formula  case  theory  remark  result
NiTe  two-dimensional (2D) nanosheet, bilayer, 0° twist, Te over deeper-lying Te  HSE06+D3(BJ)  -  DOS near E_F (about ±0.2 eV) 0.538 states/eV per atom
Ni3GaTe2  two-dimensional (2D) nanosheet, 2L, θ = 180°, Te atop Ni  DFT-LDA  -  DOS near E_F (about ±0.2 eV) 0.614 states/eV per atom; adhesion energy between the two layers 0.268 J/m2
InSb2Se  two-dimensional (2D) nanosheet, bilayer, 0° twist, Sb atop In  HSE03  -  DOS near E_F (about ±0.2 eV) 0.366 states/eV per atom
TaNbCSe2  two-dimensional (2D) nanosheet  HSE06+D3(BJ)  doubtful  DOS near E_F (about ±0.2 eV) 0.179 states/eV per atom
PbSnSe2  two-dimensional (2D) nanosheet, 2L, θ = 180°, Pb atop Sn  DFT-LDA  -  DOS near E_F (about ±0.2 eV) 0.301 states/eV per atom
Co2AsTe2  two-dimensional (2D) nanosheet, 2L, θ = 180°, Te atop Co  HSE06+D3(BJ)  -  DOS near E_F (about ±0.2 eV) 0.165 states/eV per atom
Ni3GeTe2  two-dimensional (2D) nanosheet, bilayer, 180° twist, Te on top of Te  r2SCAN+D3(BJ)  -  DOS near E_F (about ±0.2 eV) 0.526 states/eV per atom; adhesion energy between the two layers 0.385 J/m2
NbSeTe  sheet, two layers, parallel, Se over a hollow  r2SCAN+rVV10  -  DOS near E_F (about ±0.2 eV) 0.951 states/eV per atom